First-principles data

TaMnPt2(100) slab in I4/mmm, tetragonal, 5.8 Å thick film | HSE03 (remark: doubtful: it includes the strain energy of another functional's geometry) | surface energy σ 2.11 J/m²
titanium diselenide(001) slab in Fd-3m, cubic, 5.0 Å thick film | HISS (remark: doubtful: it includes the strain energy of another functional's geometry) | surface energy σ 0.36 J/m²
LiNbOsSn(110) slab in F-43m, cubic, 13.4 Å thick film | DFT (PBEsol) | surface energy σ 2.16 J/m²
L12 TaRh3 in Pm-3m, (111) surface, 8.9 Å film | r2SCAN+SOC | surface energy σ 2.61 J/m²
ordered Rb0.8K0.2F(100) slab in I4/mmm, tetragonal, 3.9 Å thick film | DFT (PBEsol) | surface energy σ 0.30 J/m²
ZrTaN3(100) slab in Pnma, orthorhombic, 11.4 Å thick film | HSE06 hybrid DFT | surface energy σ 1.15 J/m²
TiTaCo2(110) slab in P4/mmm, tetragonal, 6.0 Å thick film | EAM (force field) | surface energy σ 1.92 J/m²
Y2ZrAs3(001) slab in I4/mmm, tetragonal, 16.8 Å thick film | DFT-LDA (remark: doubtful: it includes the strain energy of another functional's geometry) | surface energy σ 0.92 J/m²
Hf2TiRh3(110) slab in P4/mmm, tetragonal, 8.7 Å thick film | PET-MAD-S 1.6 (machine-learned potential) | surface energy σ 1.73 J/m²
Ag2Cu7(110) slab in Immm, orthorhombic, 4.2 Å thick film | DFT-LDA (remark: doubtful: it includes the strain energy of another functional's geometry) | surface energy σ 1.57 J/m²
Sr2Ni3(100) slab in Immm, orthorhombic, 6.3 Å thick film | PET-OMat-S (machine-learned potential) | surface energy σ 0.76 J/m²
HfNb2Ga2(100) slab in P4/mbm, tetragonal, 14.0 Å thick film | vdW-DF-C09 (remark: doubtful: it includes the strain energy of another functional's geometry) | surface energy σ 2.88 J/m²
ZrTi2Nb6(010) slab in C2/m, monoclinic, 4.6 Å thick film | r2SCAN meta-GGA | surface energy σ 1.98 J/m²
BaAs2P(001) slab in C2/m, monoclinic, 13.5 Å thick film | HSE06 hybrid DFT | surface energy σ 0.66 J/m²
TiAuAl(110) slab in F-43m, cubic, 6.4 Å thick film | r2SCAN meta-GGA | surface energy σ 1.96 J/m²
MgPd5Ag4(101) slab in P4/mmm, tetragonal, 9.3 Å thick film | DFT (PBEsol) | surface energy σ 1.60 J/m²
Ta2Ru3IrAl2(110) slab in P4mm, tetragonal, 8.7 Å thick film | HISS (remark: doubtful: it includes the strain energy of another functional's geometry) | surface energy σ 2.41 J/m²
AuIn2 in Fm-3m, (311) surface, 11.8 Å film | r2SCAN+SOC | surface energy σ 0.85 J/m²
Y3NiGa3Sn2(10-10) slab in P-62m, hexagonal, 18.7 Å thick film | HSE03 (remark: doubtful: it includes the strain energy of another functional's geometry) | surface energy σ 0.84 J/m²
Pd4Ag5(001) slab in I4/mmm, tetragonal, 7.9 Å thick film | DFT (PBEsol) | surface energy σ 1.49 J/m²
IrB in Pnma, (010) surface, 7.6 Å film | PET-MAD-S 1.6 (machine-learned potential) | surface energy σ 2.47 J/m²
HfZrBi(010) slab in Pnma, orthorhombic, 7.8 Å thick film | SevenNet-l3i5 (machine-learned potential) | surface energy σ 1.09 J/m²
Mo2Pd3(101) slab in I4/mmm, tetragonal, 8.1 Å thick film | r2SCAN meta-GGA | surface energy σ 2.44 J/m²
Ta2Cr(001) slab in I4/mmm, tetragonal, 14.5 Å thick film | HSE06 hybrid DFT (remark: doubtful: it includes the strain energy of another functional's geometry) | surface energy σ 2.48 J/m²